Calculated properties

When NiAs-type SnCu [P63/mmc] (+4.5% shear strain between [0001] and [11-20]) is calculated with r2SCAN (remark: without LO-TO splitting), the top zone-centre optical mode is 229 cm^-1.

When ordered Cd0.4Mg0.6S0.4Te0.6 [No. 160] (biaxially strained by +2% in the (0001) plane, cell otherwise fixed) is calculated with HSE06, the theoretical VBM–CBM gap is 1.50 eV.